r2SCAN meta-GGA gives Zr4CrC2N3 in I4mm (remark: not the ground state; doubtful) a ΔE$_f$ of -1.33 eV atom⁻¹.
DFT (PBEsol) predicts that Sc$_2$Pd$_9$Ga in P4/mmm, no. 123 has a ΔE$_f$ of -0.74 eV atom⁻¹.
PET-OMat-S (machine-learned potential) predicts that NiIn$_4$ in Im$\bar{3}$m, no. 229 has a ΔE$_f$ of -0.01 eV atom⁻¹.
HSE06 hybrid DFT predicts that ZrMo$_2$S$_8$ in C2/m, no. 12 (remark: doubtful: it includes the strain energy of another functional's geometry) has a ΔE$_f$ of -0.46 eV atom⁻¹.
DFT (PBEsol) gives Hf$_3$Rh$_2$AuAl$_3$ in P$\bar{6}$2m, no. 189 a ΔE$_f$ of -0.77 eV atom⁻¹.
revTPSS gives ordered Hf$_{1.5}$Zr$_{0.5}$C in Pm, no. 6 (remark: doubtful: it includes the strain energy of another functional's geometry) a ΔE$_f$ of -0.78 eV atom⁻¹.
MACE-MPA-0 (machine-learned potential) predicts that Hf$_4$SnBN$_4$ in I4/m, no. 87 has a ΔE$_f$ of -1.16 eV atom⁻¹.
rSCAN predicts that Ca$_2$HfO$_4$ in I4/mmm, no. 139 has a ΔE$_f$ of -3.47 eV atom⁻¹.
DFT (PBEsol) predicts that Li$_3$AgSc$_8$Ni$_4$ in I4/mmm, no. 139 has a ΔE$_f$ of -0.24 eV atom⁻¹.
r2SCAN meta-GGA predicts that Pt$_3$Ti$_2$CuAl$_6$ in Cmmm, no. 65 has a ΔE$_f$ of -0.74 eV atom⁻¹.
r2SCAN meta-GGA predicts that MnPtPdCu in F$\bar{4}$3m, no. 216 (remark: not the ground state) has a ΔE$_f$ of -0.42 eV atom⁻¹.
HSE06 hybrid DFT predicts that Ta2MoPt in P4/mmm has a ΔE$_f$ of -0.46 eV atom⁻¹.
HSE06 hybrid DFT predicts that LiBSe$_2$ in I$\bar{4}$2d, no. 122 has a ΔE$_f$ of -0.66 eV atom⁻¹.
HSE06 hybrid DFT predicts that Hg2MgTe3 in P-3m1 has a ΔE$_f$ of -0.32 eV atom⁻¹.
r2SCAN meta-GGA predicts that MnFe$_3$ in P2/m, no. 10 (remark: doubtful: it includes the strain energy of another functional's geometry) has a ΔE$_f$ of 0.20 eV atom⁻¹.
DFT (PBEsol) gives Sc$_6$IrTeSe in P$\bar{6}$2c, no. 190 a ΔE$_f$ of -0.92 eV atom⁻¹.
r2SCAN+D3(BJ) predicts that Zr2TiSe3Te3 in P3m1 has a ΔE$_f$ of -1.24 eV atom⁻¹.
DFT (PBEsol) gives CrIrCoSn in F$\bar{4}$3m, no. 216 a ΔE$_f$ of 0.01 eV atom⁻¹.
r2SCAN meta-GGA predicts that CoCu3Al6 in P3m1 has a ΔE$_f$ of -0.32 eV atom⁻¹.
HSE06 hybrid DFT predicts that In$_2$Sc$_3$GaN$_6$ in Pm, no. 6 has a ΔE$_f$ of -0.96 eV atom⁻¹.
r2SCAN meta-GGA gives V$_3$SbRh$_{12}$ in Im$\bar{3}$m, no. 229 a ΔE$_f$ of -0.38 eV atom⁻¹.
TM predicts that Zr$_7$PtSi$_8$ in Cm, no. 8 (remark: doubtful: it includes the strain energy of another functional's geometry) has a ΔE$_f$ of -0.92 eV atom⁻¹.
optB86b-vdW predicts that Sr$_2$HfNbSe$_6$ in P4/mmm, no. 123 has a ΔE$_f$ of -1.25 eV atom⁻¹.
HSE06 hybrid DFT predicts that UAu$_2$ in P6/mmm, no. 191 (remark: not the ground state; doubtful: it relaxed to a cell whose proportions differ from the given one's by over 8%) has a ΔE$_f$ of -0.62 eV atom⁻¹.